{"compound": "clean Ru(0001)", "system": "H2O adsorbed on a full inhibitor layer of ethanethiol (bound by EtSH → C2H5S* + ½ H2; 6.3 per nm²), slab cell with a surface area of 1.57 nm²", "method": "r2SCAN+rVV10", "nearest-neighbour distance from the molecule's H to surface S [Å]": 2.32, "Bader charge of the adsorbate [e]": -0.07}
{"compound": "P42/nmc tetragonal HfO2, Y on 12.5% of cation sites, compensating O vacancies on 3.12% of O sites", "system": "+2% biaxial strain relative to the polar phase's (111) plane, lowest-energy orientation for this phase, one Hf28Y4O62 SQS cell", "method": "r2SCAN+rVV10", "remark": "the tetragonal cell is distorted, and is tetragonal only on average", "average volume per cation [Å3]": 34.10, "average in-plane stress (positive = tensile, negative = compressive) [GPa]": 4.9}
{"compound": "amorphous silicon oxycarbide with 9% C and no H (modelled as Si42C10O64)", "system": "one CO molecule", "method": "rev-vdW-DF2 on r2SCAN+rVV10 geometries", "remark": "not checked against measurements; the glass is a bond-switching model; for the intact gas, which may also react with the glass", "median E_a for permeation (highest transition state on the easiest route through the glass vs. the free gas, n = 5 cells) [eV]": 0.64, "median diffusion activation energy E_D (5 cells, maximum along the most favourable pathway through the glass, measured from the most stable site) [eV]": 0.98}
{"compound": "HfSiO4", "space_group": "I4_1/amd", "system": "phosphorus substitutional on silicon (P(Si)), charge -2, spin 1/2, about C1 symmetry, nucleus: O with 1 P at 1.68 Å and 2 Hf at 2.09 to 2.19 Å, 1.68 Å from the atom with the most spin", "method": "r2SCAN on HSE06 geometries", "remark": "this charge is never the stable one; in a test radical the isotropic part was over 25% off the all-electron value", "¹⁷O A_iso [MHz]": -64.2, "oxygen-17 anisotropic hyperfine constant b, defined by A∥ = a + 2b [MHz]": -17.4}